Simulation summary

Compound & System & Method & Remark & Result \\
\hline
methyl-terminated amorphous SiO$_2$ (model SiOCH, 2.8 Si-CH$_3$ nm⁻² and 1.4 OH nm⁻²) with WF$_6$ chemisorbed via O-H* + WF$_6$ → O-WF$_5$* + HF & reaction WF5* + H2 → WHF4* + HF, lateral cell area 1.45 nm², under 10 Pa of gas & transition-state theory on r2SCAN+rVV10 & not checked against measurements; one patch of a glass that a learned potential made; the slab may have a lower form & log10(k$_{des}$/s⁻¹) of the gaseous product at 250 °C 12.7; base-10 logarithm of the reactive sticking coefficient, 250 °C -19.7 \\
β-Si$_3$N$_4$(0001) with surface group densities of 6.0 nm⁻² (OH) and 6.0 nm⁻² (NH) & reaction O-H* + MoO2Cl2 → O-MoO2Cl* + HCl at a full inhibitor layer of bis(dimethylamino)dimethylsilane (bound by SiMe2(NMe2)2 + H* → SiC4H12N* + C2H7N; 2.0 per nm²), less one molecule per cell,, lateral cell area 1.50 nm², under 10 Pa of gas & transition-state theory on r2SCAN+rVV10 & not checked against measurements; the slab has a lower form; with estimated vibrations & log10(k$_{des}$/s⁻¹) of the gaseous product at 400 °C 11.0; base-10 logarithm of the reactive sticking coefficient, 400 °C -4.7 \\